VPtB(100) in Cmcm, #63, 9.3 Å thin film; HSEsol; density of states N(E) averaged over approximately EF ± 0.2 eV: 0.461 states/eV per atom
Cs2Cd2SPo2 in C2/m, #12; HISS; calculated bandgap: 2.0 eV